DFT results

We ran LDA on ZrInSb2 [Amm2] (remark: doubtful: it includes the strain energy of another functional's geometry) and found that its formation enthalpy is -0.39 eV/atom.

We ran r²SCAN+D3(BJ) on the lanthanum platinum iodide LaPtI [P-3m1, no. 164] (+2.25% biaxial strain in the (0001) plane, other dimensions held) and found that its strain energy per atom is 8.526 meV atom⁻¹ and its half-trace of the in-plane stress tensor (compression negative) is 1.817 GPa.

When LaScPS [R3m, no. 160] is calculated with PBEsol, the lowest optical phonon frequency at Γ (imaginary shown as negative) is 146.4 cm-1, the phonon-limited in-plane resistivity ρ_ab at 300 K is 16.30 μΩ cm, the c-axis ρ_e-ph at 300 K is 14.55 μΩ cm, the λ is 0.252 and the 300 K electron mean free path is 10.68 nm.

We ran LDA on PtAg3 [C2/m] and found that its average DOS within approximately ±0.2 eV of the Fermi level is 0.357 states/eV per atom and its mean carrier speed at the Fermi energy is 8.173 10⁵ m/s.

We ran HSE06 on rhombohedral KNbO3 [R3m] (+2% biaxial strain in the (0001) plane, other dimensions held) and found that its calculated band gap is 3.79 eV.

When the copper silver cobalt bromide CuAgCoBr4 [I-4, no. 82] (-1.5% uniaxial strain along [110]) is calculated with HSE06, the V/N is 29.3 Å3/atom.

When intermetallic Ag2GaSn [P4/mmm, no. 123] is calculated with SCAN+rVV10, the V/N is 19.0 Å3/atom.

We ran TASK on Na2LaO6I [R-3, no. 148] (+1% biaxial strain in the (11-20) plane) and found that its calculated lowest direct bandgap is 3.955 eV.

When Zn2SnGeN4 [Pc, no. 7] is calculated with PET-MAD-S 1.6 (machine-learned potential), the S-wave velocity of the polycrystalline material is 3.636 km/s and the Debye characteristic temperature from elastic data is 521.3 K.

When SnSTe [F-43m, no. 216] is calculated with PBEsol, the average DOS within approximately ±0.4 eV of the Fermi level is 0.353 states/eV per atom.

When SrCuO6I [P312] (+0.75% uniaxial strain along [1-100]) is calculated with SevenNet-0+D3(BJ) (machine-learned potential) (remark: without LO-TO splitting), the maximum zone-center phonon frequency (no LO-TO splitting) is 639 cm-1.

When RbScZnBr3Cl3 [P1, no. 1] is calculated with SevenNet-l3i5+D3(BJ) (machine-learned potential), the bulk modulus is 17 GPa.

When the lanthanum tin selenide La4SnSe3 [I4/mmm, no. 139] (-0.8% uniaxial strain along [100]) is calculated with HISS, the calculated band gap is 0.00 eV.

When the copper indium iron selenide Cu2InFeSe4 [I-42m, no. 121] is calculated with r2SCAN, the lowest optical phonon frequency at Γ (imaginary shown as negative) is 61.78 cm-1.

We ran HSE06 on the magnesium zinc selenide MgZnSe2 [I-42d, no. 122] and found that its calculated lowest direct bandgap is 2.969 eV and its hole conductivity effective mass (directional harmonic mean) is 0.404 m_e.

When the barium magnesium fluoride Ba2MgF6 [I4/mmm, no. 139] (+0.75% biaxial strain in the (001) plane) is calculated with PBEsol (remark: without LO-TO splitting), the maximum zone-center phonon frequency (no LO-TO splitting) is 543 cm-1.